DFT results

[SOGGA] monoclinic indium gold antimonide InAu2Sb in Pm: density of states within about 0.4 eV of the Fermi level = 0.406 states/eV per atom
[DFT-PBEsol] Ba8Bi5Te in I-4, Mn substituting for Bi (site 2 of 2), 1 in 10: density of states within about 0.4 eV of the Fermi level = 0.337 states/eV per atom, spin polarisation near the Fermi level = -35.11 %, net spin moment of the cell = 4.532 μB, largest spin moment on one atom = 4.410 μB
[r2SCAN+SOC] triclinic vanadium tantalum niobium carbide V3TaNb2C6 in P-1, Zr replacing Nb (Zr_{Nb}), 1 out of 4: density of states within about 0.4 eV of the Fermi level = 0.423 states/eV per atom
[r2SCAN+D3(BJ)+SOC] Ca2Pt3PdGe4 in P-4m2, neutral Ca vacancy, 30-atom cell: density of states within about 0.4 eV of the Fermi level = 0.459 states/eV per atom